Formula; Space group; Case; Theory; Remark; Surface energy [J/m2]
NiAs-type NbS; P63/mmc; (11-20) surface, 8.1 Å film; SG4; doubtful: it includes the strain energy of another functional's geometry; 1.43